Within PET-OMAD-S (machine-learned potential), Hg₃Se₇Zn₄ in I-4m2 is found to have a heat of formation of -0.46 eV/atom.
Within RPA@r2SCAN, Al₂Cu₃Ni in P-3m1 is found to have a heat of formation of -0.03 eV/atom.
Within DFT (r2SCAN), In4Ga3P7 in R3m is found to have a heat of formation of -0.40 eV/atom.
Within DFT-PBEsol, ordered Hg₀.₄Zn₀.₆S₀.₆Te₀.₄ in R3m is found to have a heat of formation of -0.38 eV/atom.
La2YScO6 in R3 was studied in WC, where its heat of formation equals -3.58 eV/atom.
Ca₃CoO₆ in C2/m was studied in DFT (LDA) (remark: doubtful: it includes the strain energy of another functional's geometry), where its heat of formation equals -2.44 eV/atom.
CrFe₄Pd in F-43m was studied in PET-OMat-S (machine-learned potential), where its heat of formation equals 0.04 eV/atom.
InO₄ScZn in Imma was studied in BEEF-vdW, where its heat of formation equals -2.25 eV/atom.
Within DFT (r2SCAN), As₇NSi₄ in R3 is found to have a heat of formation of 0.13 eV/atom.
Within SCAN, FSeY in P6₃mc is found to have a heat of formation of -3.10 eV/atom.
SSe₃SnZn₃ in Pmm2 was studied in vdW-DF3-opt2, where its heat of formation equals -0.53 eV/atom.
Y2CuIn in Fm-3m was studied in LAK (remark: doubtful: it includes the strain energy of another functional's geometry), where its heat of formation equals -0.38 eV/atom.
Ca6MgCd3Ga2 in I4mm was studied in SOGGA, where its heat of formation equals -0.32 eV/atom.
SSn₆Te₅ in P-3m1 was studied in DFT (r2SCAN), where its heat of formation equals -0.28 eV/atom.
Within rev-vdW-DF2, AuInNiPd in Pmmm is found to have a heat of formation of -0.25 eV/atom.
Within DFT (r2SCAN), CHfNZr in Pmm2 is found to have a heat of formation of -1.39 eV/atom.
Ge₂S₃SbScSe₂ in Cm was studied in DFT-PBEsol, where its heat of formation equals -0.68 eV/atom.
AsAu₂O₈PSr₂ in Amm2 was studied in r2SCAN+D3(BJ), where its heat of formation equals -1.94 eV/atom.
Within DFT (r2SCAN), Ag₂AlY₃ in P4/mmm is found to have a heat of formation of -0.39 eV/atom.
Ru3As2 in P-3m1 was studied in rSCAN (remark: doubtful: it includes the strain energy of another functional's geometry), where its heat of formation equals -0.13 eV/atom.
AlB₂Ga₂P₅ in Imm2 was studied in SevenNet-0 (machine-learned potential), where its heat of formation equals -0.31 eV/atom.
Within LAK, InLaMgSr in P4mm is found to have a heat of formation of -0.36 eV/atom.
GaBNAs in Pmc21 was studied in BEEF-vdW, where its heat of formation equals -0.09 eV/atom.
Within BLYP, Co₃TaTi₄ in P4/mmm (remark: doubtful: it includes the strain energy of another functional's geometry) is found to have a heat of formation of -0.28 eV/atom.
Ir2AlSi in Fm-3m was studied in DFT-PBEsol, where its heat of formation equals -0.58 eV/atom.
Within DFT (r2SCAN), KSTl in P3m1 is found to have a heat of formation of -0.88 eV/atom.
Within DFT (LDA), CsF₆KPb in P3m1 is found to have a heat of formation of -2.60 eV/atom.
Within r2SCAN-L, ordered Zr₀.₇₅Ti₀.₂₅Si in Pm is found to have a heat of formation of -0.82 eV/atom.
Within rVV10, AsBi₃Te₆ in R3m is found to have a heat of formation of -0.16 eV/atom.
CsIr₃Rb₂Se₆ in Cm was studied in DFT (r2SCAN), where its heat of formation equals -0.73 eV/atom.
Ga₃P₄Sb in P3m1 was studied in PET-OMat-S (machine-learned potential), where its heat of formation equals -0.16 eV/atom.
Within hybrid DFT (HSE06), Cu2InBSe4 in I-4 is found to have a heat of formation of -0.39 eV/atom.